Simulation summary

HSE06 ΔSCF on r²SCAN geometries gives a metal with a share of the trapped electrons at interstitial H (charge -1; with two electrons trapped on metals) in low-density a-InGaZnO4 (ρ = 5.24 g/cm³) (remark: not checked against measurements; a learned potential made the glass; most sites include a lasting rearrangement of the glass; most sites are probably less stable than at charge +1) a Ga 2p XPS BE shift variability between sites where the probed atom is Ga (1 SD, n = 11) of 0.18 eV.

r²SCAN+rVV10 with HSE06 band edges predicts that silver replacing antimony in stibnite S3Sb2 [Pnma, orthorhombic] (substituting at Wyckoff site 4c with 6 S around it at a mean 2.84 Å, best-case growth environment for doping, Ag at -0.23 eV and Sb at -0.76 eV versus their elemental reservoirs) (remark: not checked against measurements) has an energy of formation for net charge +1 with the electron chemical potential at the VBM of 0.66 eV, an energy of formation for net charge -1 with the electron chemical potential at the VBM of 1.43 eV and an energy of formation for net charge -3 with the electron chemical potential at the VBM of 4.00 eV.